{"compound": "CsNaMg2Bi2", "space_group": "#99", "method": "r2SCAN+rVV10", "volume [A^3/atom]": 35.5}
{"compound": "C27H41NO8S", "space_group": "P1", "method": "r2SCAN+rVV10", "volume [A^3/atom]": 8.6}
{"compound": "UAs2O6", "space_group": "#12", "method": "r2SCAN+rVV10", "volume [A^3/atom]": 13.6}
{"compound": "Sr2NiIn2Sn4", "space_group": "#139", "method": "DFT (r2SCAN)", "volume [A^3/atom]": 26.1}